First-principles data

At the DFT (r2SCAN) level, Ba2Cu2ThS5 in C2/m shows a mean Bader charge (Ba) of 1.49 e, a mean Bader charge (Cu) of 0.44 e, a mean Bader charge (Th) of 2.29 e and a mean Bader charge (S) of -1.23 e. According to DFT (r2SCAN), VCrNiIr in Pmmm has a mean Bader charge (V) of 1.08 e, a mean Bader charge (Cr) of 0.70 e, a mean Bader charge (Ni) of -0.41 e and a mean Bader charge (Ir) of -1.37 e. At the DFT (r2SCAN) level, La7Ni16 in I-42m shows a mean Bader charge (La) of 1.22 e and a mean Bader charge (Ni) of -0.53 e. At the r²SCAN+rVV10 level, Rb2LaPmSe4 in P2/m shows a mean Bader charge (Rb) of 0.79 e, a mean Bader charge (La) of 1.86 e, a mean Bader charge (Pm) of 1.89 e and a mean Bader charge (Se) of -1.33 e. At the DFT (r2SCAN) level, Bi25VO40 in C2 shows a mean Bader charge (Bi) of 1.88 e, a mean Bader charge (V) of 2.22 e and a mean Bader charge (O) of -1.23 e. According to DFT (r2SCAN), K3MnCr2Se6 in C2/m has a mean Bader charge (K) of 0.78 e, a mean Bader charge (Mn) of 1.22 e, a mean Bader charge (Cr) of 1.29 e and a mean Bader charge (Se) of -1.03 e. According to DFT (r2SCAN), Hf2CuGa2 in C2/m has a mean Bader charge (Hf) of 1.41 e, a mean Bader charge (Cu) of -0.80 e and a mean Bader charge (Ga) of -1.01 e. According to r²SCAN+rVV10, Rb6Cl5F in C2/m has a mean Bader charge (Rb) of 0.85 e, a mean Bader charge (Cl) of -0.85 e and a mean Bader charge (F) of -0.89 e. According to DFT (r2SCAN), AgCuP2O6 in C2/c has a mean Bader charge (Ag) of 0.74 e, a mean Bader charge (Cu) of 0.77 e, a mean Bader charge (P) of 3.86 e and a mean Bader charge (O) of -1.54 e. At the DFT (r2SCAN) level, ScPtCu2 in I4/mmm shows a mean Bader charge (Sc) of 1.62 e, a mean Bader charge (Pt) of -1.28 e and a mean Bader charge (Cu) of -0.17 e. At the r²SCAN+U+rVV10 level, Na3Li3MnBr8 in R-3m shows a mean Bader charge (Na) of 0.87 e, a mean Bader charge (Li) of 0.91 e, a mean Bader charge (Mn) of 1.35 e and a mean Bader charge (Br) of -0.84 e. According to DFT (r2SCAN), CuCrZrS4 in Cm has a mean Bader charge (Cu) of 0.59 e, a mean Bader charge (Cr) of 1.38 e, a mean Bader charge (Zr) of 2.19 e and a mean Bader charge (S) of -1.04 e. At the DFT (r2SCAN) level, La2IrZn7 in P-4m2 shows a mean Bader charge (La) of 1.52 e, a mean Bader charge (Ir) of -1.25 e and a mean Bader charge (Zn) of -0.26 e. At the DFT (r2SCAN) level, Na2EuIO6 in P21/c shows a mean Bader charge (Na) of 0.89 e, a mean Bader charge (Eu) of 2.14 e, a mean Bader charge (I) of 3.70 e and a mean Bader charge (O) of -1.27 e. At the DFT (r2SCAN) level, Fe3Ga4 in C2/m shows a mean Bader charge (Fe) of -0.03 e and a mean Bader charge (Ga) of 0.02 e. According to r²SCAN+rVV10, NiV2S6 in C2/m has a mean Bader charge (Ni) of 0.51 e, a mean Bader charge (V) of 1.58 e and a mean Bader charge (S) of -0.61 e. According to r²SCAN+U, LiUCl4 in I41/a has a mean Bader charge (Li) of 0.91 e, a mean Bader charge (U) of 2.17 e and a mean Bader charge (Cl) of -0.77 e. At the DFT (r2SCAN) level, FrPtAtO6 in P312 shows a mean Bader charge (Fr) of 0.95 e, a mean Bader charge (Pt) of 1.75 e, a mean Bader charge (At) of 3.05 e and a mean Bader charge (O) of -0.96 e. According to DFT (r2SCAN), NaCuHfSeS2 in Cmcm has a mean Bader charge (Na) of 0.88 e, a mean Bader charge (Cu) of 0.36 e, a mean Bader charge (Hf) of 2.18 e, a mean Bader charge (Se) of -1.06 e and a mean Bader charge (S) of -1.18 e. At the DFT (r2SCAN) level, HfIr6Si4 in P-6m2 shows a mean Bader charge (Hf) of 1.99 e, a mean Bader charge (Ir) of -1.23 e and a mean Bader charge (Si) of 1.35 e. According to r²SCAN+rVV10, C7H7N5S in C2/c has a mean Bader charge (C) of 0.40 e, a mean Bader charge (H) of 0.25 e, a mean Bader charge (N) of -0.90 e and a mean Bader charge (S) of -0.04 e. At the r²SCAN+rVV10 level, C16H13BrO2S in P-1 shows a mean Bader charge (C) of 0.02 e, a mean Bader charge (H) of 0.06 e, a mean Bader charge (O) of -1.24 e, a mean Bader charge (S) of 1.38 e and a mean Bader charge (Br) of -0.07 e. At the DFT (r2SCAN) level, Sr4Ag in Fdd2 shows a mean Bader charge (Sr) of 0.62 e and a mean Bader charge (Ag) of -2.50 e. According to DFT (r2SCAN), KMn5Se8 in C2/m has a mean Bader charge (K) of 0.84 e, a mean Bader charge (Mn) of 1.19 e and a mean Bader charge (Se) of -0.85 e. At the r²SCAN+rVV10 level, ZrAtBr2 in Ama2 shows a mean Bader charge (Zr) of 1.74 e, a mean Bader charge (At) of -0.46 e and a mean Bader charge (Br) of -0.64 e. At the r²SCAN+rVV10 level, Cs6InP3 in P21/m shows a mean Bader charge (Cs) of 0.68 e, a mean Bader charge (In) of 0.54 e and a mean Bader charge (P) of -1.53 e. According to DFT (r2SCAN), CaGaO(BO3) in Ccc2 has a mean Bader charge (Ca) of 1.65 e, a mean Bader charge (Ga) of 1.95 e, a mean Bader charge (B) of 2.41 e and a mean Bader charge (O) of -1.50 e. At the DFT (r2SCAN) level, Zr2ZnGa in P4/mmm shows a mean Bader charge (Zr) of 1.02 e, a mean Bader charge (Zn) of -0.87 e and a mean Bader charge (Ga) of -1.17 e. According to DFT (r2SCAN), Sc5Pd4Ge6 in Immm has a mean Bader charge (Sc) of 1.58 e, a mean Bader charge (Pd) of -0.80 e and a mean Bader charge (Ge) of -0.78 e. At the DFT (r2SCAN) level, SrZnPdF6 in P312 shows a mean Bader charge (Sr) of 1.75 e, a mean Bader charge (Zn) of 1.51 e, a mean Bader charge (Pd) of 1.30 e and a mean Bader charge (F) of -0.76 e. According to DFT (r2SCAN), MgRuRhSn in F-43m has a mean Bader charge (Mg) of 1.61 e, a mean Bader charge (Ru) of -0.98 e, a mean Bader charge (Rh) of -1.10 e and a mean Bader charge (Sn) of 0.48 e. According to DFT (r2SCAN), BaRh3GeB in Cmcm has a mean Bader charge (Ba) of 1.21 e, a mean Bader charge (Rh) of -0.48 e, a mean Bader charge (Ge) of 0.10 e and a mean Bader charge (B) of 0.14 e.